DFT results

| crystal | system | method | remark | result |
|---|---|---|---|---|
| clean molybdenum (110) surface | bis(tert-butylimido)bis(dimethylamido)molybdenum adsorbed on a full inhibitor layer of (dimethylamino)trimethylsilane (bound by SiMe3(NMe2) → SiC5H14N* + ½ H2; 2.0 per nm²), less one molecule per cell,, 1.54 nm² cell | transition-state theory on r²SCAN+rVV10 | not checked against measurements; with estimated vibrations | activation energy of non-dissociative desorption at 250 °C (Arrhenius) 3.34 eV; log10 of the pre-exponential for desorption of the adsorbed molecule without reaction, in s⁻¹, at 250 °C 23.3; common logarithm of k_des in s⁻¹ for the molecularly adsorbed species leaving intact at 150 °C -16.5; common logarithm of k_des in s⁻¹ for the molecularly adsorbed species leaving intact at 250 °C -8.9; common logarithm of k_des in s⁻¹ for the molecularly adsorbed species leaving intact at 350 °C -3.8 |
| amorphous Al2O3 with 7.2 OH/nm² | MoO2Cl2 adsorbed on a full inhibitor layer of (dimethylamino)trimethylsilane (bound by SiMe3(NMe2) + H* → SiC3H9* + C2H7N; 2.7 per nm²), less one molecule per cell,, 1.11 nm² cell | transition-state theory on ωB97M-V//r²SCAN+rVV10 | not checked against measurements; one patch of a glass that a learned potential made; the slab has a lower form; with estimated vibrations | activation energy of non-dissociative desorption at 400 °C (Arrhenius) 1.43 eV; common logarithm of k_des in s⁻¹ for the molecularly adsorbed species leaving intact at 250 °C 3.6; common logarithm of k_des in s⁻¹ for the molecularly adsorbed species leaving intact at 400 °C 6.7; common logarithm of k_des in s⁻¹ for the molecularly adsorbed species leaving intact at 550 °C 8.6 |